Formula & System & Method & Remark & Result \\
\hline
bare α-Al2O3 (0001) substrate & N atom (in C3H8N; bonded to 2 C, and to Al of the surface) of the adsorbed product of the step Hf(NEtMe)4 → Hf(NEtMe)3* + NEtMe*, surface coverage 0.73 nm⁻² & HSE06 ΔSCF on r²SCAN+rVV10 geometries & not checked against measurements; the product may have lower forms & ΔBE(N 1s) relative to N bonded to 2 C and 1 Hf in Hf(NEtMe)4(g) -1.41 eV \\
amorphous SiO2 with 4.1 OH per nm² & N atom (in C9H24HfN3; bonded to 2 C and Hf; accepting an H bond from O) of the adsorbed product of the step O-H* + Hf(NEtMe)4 → O-Hf(NEtMe)3* + HNEtMe, coverage 0.69 per nm² & r²SCAN ΔSCF on r²SCAN+rVV10 geometries & not checked against measurements; one small patch, and a learned potential made the glass; the surface is metastable, as it has a lower form; the product may have lower forms & ΔBE(N 1s) relative to N bonded to 2 C and 1 Hf in Hf(NEtMe)4(g) 0.90 eV; N 1s binding energy shift excluding final-state screening, with respect to N bonded to 2 C and Hf in gas-phase TEMAHf 1.38 eV; contribution of final-state effects to the N 1s XPS shift relative to nitrogen bonded to 2 C and Hf in gaseous tetrakis(ethylmethylamido)hafnium -0.48 eV \\
Si3N4 on (001)-oriented Si & N atom (bonded to 3 Si at 1.69 to 1.85 Å; 3.3 Å from the defect's centre; 2.0 Å into the amorphous Si3N4 from the interface) at interstitial H (charge -1; 1.1 Å into the amorphous Si3N4 from the interface) in a stack & PBEsol ΔSCF on HSE06 geometries & atoms' shifts narrowly missed their lab check; one small model of the interface & N 1s core-level shift relative to the same atom in the defect-free structure -0.87 eV; N 1s core-level shift in the initial-state approximation, with respect to the same atom in the absence of the defect -0.72 eV; N 1s ΔBE, final-state part (with defect minus without, same atom) -0.15 eV \\
NH2/NH-terminated β-Si3N4(0001) with 6.0 NH2 nm⁻² and 6.0 NH nm⁻² & N atom (in H7HfIN3Si; bonded to H, Si and Hf) of the adsorbed product of the step Hf-N-H* + SiH2I2 → Hf-N-SiH2I* + HI (earlier: HfCl4 binds at N-H and loses Cl as HCl, then NH3 replaces the grafted group's Cl with NH2, releasing HCl (three times)), surface coverage 0.67 nm⁻² & r²SCAN ΔSCF on r²SCAN+rVV10 geometries & not checked against measurements; the product may have lower forms & XPS chemical shift of N 1s vs. N bonded to 3 H in NH3(g) -4.65 eV; initial-state contribution to the nitrogen 1s chemical shift from nitrogen with 3 bonded hydrogen neighbours in NH3 vapour -1.52 eV; final-state relaxation contribution to the N 1s chemical shift from nitrogen bonded to 3 hydrogen atoms in the free NH3 molecule -3.13 eV \\
clean amorphous InGaZnO4 & N atom (in C2H6N; bonded to 2 C, and to Ga of the surface) of reacted ZrCp(NMe2)3 (split into C9H17N2Zr (on O and Zn) and C2H6N (on Ga)), surface coverage 0.86 nm⁻² & r²SCAN ΔSCF on r²SCAN+rVV10 geometries & not checked against measurements; one small patch, and a learned potential made the glass; other products may be lower & N 1s core-level shift relative to N bonded to 2 C and Zr in gas-phase ZrCp(NMe2)3 0.87 eV; initial-state part of the N 1s shift (relative to N bonded to 2 C and Zr in gaseous ZrCp(NMe2)3) 1.70 eV; final-state (screening) part of the N 1s shift (relative to N bonded to 2 C and Zr in gaseous ZrCp(NMe2)3) -0.83 eV \\
TaN(001)/a-Al2O3/TaN(001) MIM structure with 4.8 added oxygen atoms per nm² & N atom (bonded to 1 Al at 1.83 Å and 4 Ta at 2.13 to 2.16 Å; bonded to the added Al; 1.5 Å into the electrode from the electrode's outer plane) at Al on Ta's site (0.3 Å outside the electrode's outer plane) in a stack & PBEsol ΔSCF on r²SCAN geometries & atoms' shifts narrowly missed their lab check; one small model of the interface; the stack has a lower, rebuilt form & N 1s core-level shift relative to the same atom in the defect-free structure -1.06 eV; N 1s core-level shift in the initial-state approximation, with respect to the same atom in the absence of the defect -1.22 eV; N 1s ΔBE, final-state part (with defect minus without, same atom) 0.16 eV \\
Ru(0001) slab with an ordered (2×2) overlayer of O adatoms in threefold hcp positions (¼ monolayer) & N atom (bonded to 3 H, and to Ru of the surface) of intact adsorbed NH3, surface coverage 0.99 nm⁻² & r²SCAN ΔSCF on r²SCAN+rVV10 geometries & not checked against measurements & N 1s BE shift from N with 3 bonded H neighbors in NH3 vapor (WF of the adsorbate-free surface added) -0.20 eV; nitrogen 1s chemical shift (initial-state part, relative to nitrogen bonded to 3 H in NH3 vapour, after adding the work function of the surface without adsorbates) 3.08 eV; screening contribution to the N 1s binding energy shift with respect to N bound to 3 H in gaseous NH3, with the work function of the adsorbate-free surface added -3.28 eV \\
silicon (100) surface in the 2×1 reconstruction with one chlorine atom bonded to each dimer atom & N atom (bonded to 3 C; one of 2 alike) of intact adsorbed 1,3-dimethylimidazol-2-ylidene, surface coverage 0.85 nm⁻² & PBEsol ΔSCF on r²SCAN+rVV10 geometries & not checked against measurements; a bond of the surface opens; less sure, as electrons probably drifted into a level that the hole pulls down & core-level N 1s binding-energy shift (relative to N bonded to 3 C in gaseous IMe) 0.82 eV \\
gallium(III) nitride & pair made of Sn on the Ga site and the Ga vacancy, charge -2, atom: N with 2 Ga at 1.87 Å and 1 Sn at 1.96 Å, 2.0 Å from the defect & HSE06 ΔSCF on r²SCAN geometries & such values missed their lab check & N 1s XPS chemical shift relative to the defect-free host -1.65 eV \\
aluminum nitride & Cl on the N site, charge 0, atom: N with 5 Al at 1.96 to 2.06 Å, 4.2 Å from the defect & HSE06 ΔSCF on r²SCAN geometries & such values missed their lab check & N 1s XPS chemical shift relative to the defect-free host 0.85 eV \\
gallium(III) arsenide & pair made of N on the As site and Si on the As site, charge -1, atom: N with 4 Ga at 2.05 to 2.10 Å, part of the defect & HSE06 ΔSCF on r²SCAN geometries & such values missed their lab check; one k-point can split like atoms by about 0.3 eV & ΔEB(N 1s) relative to N_As (q = 0) -0.28 eV \\
zinc(II) oxide & pair made of N on the O site and interstitial Li, charge 0, atom: N with 1 Li at 1.93 Å and 4 Zn at 1.94 to 1.96 Å, part of the defect & PBEsol ΔSCF on r²SCAN geometries & such values missed their lab check & ΔEB(N 1s) relative to N_O (q = -1) 0.72 eV \\